According to PBEsol, the (11-20) surface of GaAlAs2 [P3m1] (4.0 Å film) has an ionization potential of 5.7 eV.
At the PBEsol level, As substituting for Te (site 2 of 3) in PtSTe [Cm] (1 in 12) shows a substitution energy of 0.0 eV.